{"formula": "IrFeCaGe2", "sg": "I-4m2, no. 119", "case": "under biaxial strain of +1.5% in the (100) plane", "xc": "PBEsol+DMFT", "calculated band-gap energy [eV]": 0.00}
{"formula": "Sn2NiAg4Au", "sg": "Amm2, no. 38", "xc": "EV93", "density of states within about 0.2 eV of the Fermi energy [states/eV per atom]": 0.389}
{"formula": "Al5Mo4Ir", "sg": "P4/mmm, no. 123", "xc": "DFT-r2SCAN", "E_f [eV per atom]": -0.24}
{"formula": "Pb7Gd3", "sg": "Cmmm, no. 65", "case": "lattice parameters set to Gd3Sn7 values", "xc": "MACE-MPA-0 (machine-learned potential)", "Hill shear modulus [GPa]": 32.24, "Hill-averaged Young's modulus [GPa]": 84.47, "ν_VRH": 0.310, "speed of sound (longitudinal, polycrystalline) [km/s]": 3.126, "aggregate shear-wave velocity V_S [km/s]": 1.640, "Debye temperature from elastic wave velocities [K]": 182.9}
{"formula": "TaAu2Se", "sg": "R-3m, no. 166", "xc": "DFT-r2SCAN", "E_f [eV per atom]": 0.23}
{"formula": "Hg2MgSe3", "sg": "Cc, no. 9", "xc": "WC", "cell volume per atom [Å^3/atom]": 28.7}
{"formula": "Cs2GeClBr3", "sg": "Immm, no. 71", "case": "under biaxial strain of -1% in the (001) plane", "xc": "SCAN+rVV10", "effective mass of electrons [mₑ]": 0.16}
{"formula": "GaCu3Ti2", "sg": "Cmmm, no. 65", "xc": "DFT-HSE06", "remark": "doubtful", "cell volume per atom [Å^3/atom]": 14.3}